Calculated properties

crystal & symmetry & method & result \\
\hline
IrSc2ThSrGeN & P4/nmm & r²SCAN & cell volume per atom 21.3 Å³ per atom \\
La3Ti20N30 & P2/m & r²SCAN & ρ 4.54 g/cm^3; energy relative to competing phases 48 meV atom⁻¹; atomization energy per atom 6.34 eV/atom; total density of states (TDOS) at EF 0.20 per eV per atom \\
Pd2B & Pnnm & r²SCAN & E_f -0.28 eV/atom \\
BePo (beryllium polonide) & P63mc & HSE & computed bandgap 2.38 eV \\
Ba7B30 & P4/mmm & r2SCAN+rVV10 & magnetization M 0.00 μB/atom \\
AlPoAt(010) slab & Pnma & r2SCAN+rVV10 & specific surface energy 0.13 J m⁻² \\
PdTeS(01-11) slab & P3m1 & r2SCAN+rVV10 & specific surface energy 0.57 J m⁻² \\
GaV3C2(10-10) slab & P63/mmc & r²SCAN & specific surface energy 2.02 J m⁻² \\